Compound & Symmetry & Case & Theory & Cell volume per atom [A^3/atom] \\
\hline
B$_{3}$N$_{2}$As & P3m1 & at 6 GPa & PET-OMAD-S (machine-learned potential) & 8.0 \\